First-principles data

r²SCAN, harmonic predicts that Ti$_3$CaO$_7$ (Pnma) has a minimum optical phonon frequency at q = 0 (r2SCAN, imaginary given as negative) of 69 cm^-1, a highest Γ-point phonon frequency without LO-TO splitting (r2SCAN) of 1033 cm^-1, a lowest wavenumber of the cell-doubling phonons calculated with r2SCAN (negative if imaginary) of 39 cm^-1, a frequency of the most unstable phonon mode from r2SCAN (negative, or 0 if all modes are stable) of 0 cm^-1, an ω$_{max}$ (r2SCAN) of 1041 cm^-1 and an average phonon frequency ⟨ω⟩ calculated with r2SCAN of 394 cm^-1.

r²SCAN+rVV10 predicts that ordered Cd$_{0.75}$Zn$_{0.25}$Se (P$\bar{4}$3m) has a smallest splitting between the lowest and next conduction bands near the conduction band minimum of 2.15 eV, a smallest principal value of the conduction-band effective mass tensor of 0.11 m₀, a heaviest principal electron mass of 0.11 m₀, an energy of the lowest opposite-spin conduction state above the conduction band minimum of 0.00 eV, an energy separation to the next conduction band at the CBM of 2.23 eV and a smallest energy separation to the next band among states near the valence band maximum of 0.00 eV.